Simulation summary

| formula | space group | system | method | remark | result |
|---|---|---|---|---|---|
| quartz (SiO$_2$) | P3$_2$21 | complex formed by oxygen-site nitrogen and oxygen-site sulfur (N$_\text{O}$–S$_\text{O}$), charge +1, atom: Si with 3 O at 1.59 to 1.61 Å and 1 S at 2.29 Å, 2.3 Å from the defect | DFT (r2SCAN) | - | net Bader charge on Si in the ground state 3.09 e; Bader charge difference Δq of Si (defective minus pristine crystal) -0.14 e |
| bare Si(100) p(2×2) surface with tilted dimers | - | surface Si atom (bonded to 3 Si, and to O of the adsorbate; 0.4 Å below the adsorbate-free surface's top heavy atom) beside intact adsorbed acetylacetone (enol), coverage 0.85 per nm² | r²SCAN on r²SCAN+rVV10 geometries | at best metastable, as a reacted form is lower | net Bader charge of the silicon atom in the ground state 0.78 e; Bader charge of Si with the core hole (hole charge included) -0.34 e |
| beta-Si$_3$N$_4$ | - | nitrogen-site selenium (Se$_\text{N}$), charge -3, on the N site with 3 Si at 1.73 to 1.74 Å | DFT (r2SCAN) | - | net Bader charge of one silicon atom located 1.4 Å from the centre of the defect 2.30 e; mean Bader charge on 2 Si atoms at 2.1 Å from the defect centre 1.87 e; net Bader charge of one silicon atom located 2.5 Å from the centre of the defect 2.99 e; mean Bader charge on 2 N atoms at 2.6 Å from the defect centre -2.29 e; mean Bader charge on 2 N atoms at 2.7 Å from the defect centre -2.27 e; average Bader charge of 2 N atoms 3.3 Å from the defect center (lower-valued of 2 types at that distance) -2.34 e |
| clean C54 TiSi$_2$(001) surface | - | surface Si atom (bonded to 2 Si and 2 Ti, and to N of the adsorbate; 1.1 Å above the adsorbate-free surface's top heavy atom) beside reacted Sn(NMe2)4 (split into C2H6NSn (on Si and Ti), 2 × C2H6N (on Ti) and C2H6N (on Si)), coverage 0.64 per nm² | r²SCAN on r²SCAN+rVV10 geometries | the thin slab distorts; the surface is metastable, as it has a lower form; other products may be lower | net Bader charge of the silicon atom in the ground state 0.50 e; Bader charge of Si with the core hole (hole charge included) -0.23 e |
| bare NiSi (010) substrate (Pnma axes, b < a, c) | - | surface Si atom (bonded to 4 Ni and Si, and to Br of the adsorbate; 0.1 Å above the adsorbate-free surface's top heavy atom) beside reacted HBr (split into Br (on Si) and H (on Si)), coverage 0.89 per nm² | r²SCAN on r²SCAN+rVV10 geometries | the thin slab distorts; the surface is metastable, as it has a lower form; other products may be lower | net Bader charge of the silicon atom in the ground state 0.78 e; Bader charge of Si with the core hole (hole charge included) -0.08 e |
| 4H-SiC | - | carbon vacancy defect (Vac$_\text{C}$), 4H polytype, charge +2, on the C site with 4 Si at 1.89 Å | DFT (r2SCAN) | the vacancy's electrons may be shared out unevenly | mean Bader charge on 3 Si atoms at 2.0 Å from the defect centre 2.22 e; net Bader charge of one silicon atom located 2.1 Å from the centre of the defect 2.36 e; mean Bader charge on 12 C atoms at 3.1 Å from the defect centre -2.70 e |